With PBEsol on rescaled r²SCAN geometries, we obtain for a free-standing 0.97 nm diameter [100] nanowire of PdSi [Pnma] (28 atoms per repeat, as Pd14Si14, 300 K, current along the wire) (remark: not checked against measurements; partly reconstructed from the ideal cut) a ballistic Landauer conductance at μ − E$_F$ = -0.2 eV of 2.25 G₀, a ballistic Landauer conductance at μ − E$_F$ = -0.1 eV of 3.42 G₀, a ballistic Landauer conductance at μ − E$_F$ = +0.1 eV of 3.04 G₀ and a ballistic Landauer conductance at μ − E$_F$ = +0.2 eV of 3.92 G₀. With PBEsol on rescaled r²SCAN geometries, we obtain for a free-standing 1.25 nm diameter [0001] nanowire of hexagonal Re [P6$_3$/mmc] (37 atoms per unit cell, T = 300 K, transport along the wire axis) (remark: not checked against measurements) a ballistic conductance of 12.1 G₀, a ballistic conductance per unit cross-sectional area of 0.775 ×10¹⁵ S/m², a (G$_{bal}$/A)/(G$_{bal}$/A)_bulk of 0.505 and a conductivity ratio σ/σ$_{bulk}$ assuming equal, constant relaxation times of 0.280.